Computed values

DFT-r2SCAN gives Y4Au4Si3Ge (Cm) an atomic volume of 20.7 Å3/atom.
DFT-r2SCAN gives LaTl5Te4 (C2/m) an atomic volume of 38.4 Å3/atom.
PET-MAD-S 1.6 (machine-learned potential) gives FrCuAs (C2/m, No. 12) an atomic volume of 31.9 Å3/atom.
DFT-PBEsol predicts that BaSrCrO4 (P21/m, No. 11) has an atomic volume of 16.5 Å3/atom.
DFT-HSE06 predicts that SrTe2 (I4/mcm, No. 140) has an atomic volume of 34.9 Å3/atom.
MACE-MPA-0 (machine-learned potential) gives Zr4TiAl3 (Fmmm, No. 69) an atomic volume of 19.6 Å3/atom.
PET-OMAD-S (machine-learned potential) gives CsCu3STe (Cm, No. 8) an atomic volume of 29.5 Å3/atom.
SevenNet-0 (machine-learned potential) gives LiNiH3 (R-3m, No. 166) an atomic volume of 7.2 Å3/atom.
PET-OMat-S (machine-learned potential) predicts that ScZr4In5 (P4/mmm, No. 123) has an atomic volume of 22.3 Å3/atom.
MACE-MPA-0 (machine-learned potential) predicts that Au2GeBi2 (P-1, No. 2) has an atomic volume of 24.3 Å3/atom.
PET-OMAD-S (machine-learned potential) gives BaPtZn3 (Cmc21) an atomic volume of 21.0 Å3/atom.
DFT-PBEsol predicts that Sc6SeS5 (C2/m, No. 12) has an atomic volume of 17.5 Å3/atom.
DFT-r2SCAN predicts that Co3GaAl2In (C2/m, No. 12) has an atomic volume of 13.8 Å3/atom.
PET-OMAD-S+D3(BJ) (machine-learned potential) gives HfSn2S6 (P-31m, No. 162) an atomic volume of 21.1 Å3/atom.
rev-vdW-DF2 predicts that Al3Te4 (C2/m, No. 12) has an atomic volume of 27.0 Å3/atom.
DFT-PBEsol predicts that Ca2PdPtIn (C2, No. 5) has an atomic volume of 22.2 Å3/atom.
PET-OMAD-S (machine-learned potential) gives LiBaBi (P4/nmm) an atomic volume of 31.6 Å3/atom.
MACE-MPA-0 (machine-learned potential) predicts that Rb2Hg2SnI4 (I4/mmm, No. 139) has an atomic volume of 43.1 Å3/atom.
DFT-PBEsol predicts that Hf2Co6B (Fm-3m, No. 225) has an atomic volume of 11.4 Å3/atom.
DFT-r2SCAN predicts that Pt3SO3 (R-3c, No. 167) has an atomic volume of 14.1 Å3/atom.
r2SCAN+rVV10 gives ScInSi2O7 (C2, No. 5) an atomic volume of 11.7 Å3/atom.
PET-OMat-S (machine-learned potential) predicts that Ta3NbCr3 (P-6m2, No. 187) has an atomic volume of 15.6 Å3/atom.
SCAN+rVV10 predicts that Sn2STe (Pmc21, No. 26) has an atomic volume of 28.7 Å3/atom.
PBEsol+D3 predicts that SnSeTe (C2, No. 5) has an atomic volume of 30.0 Å3/atom.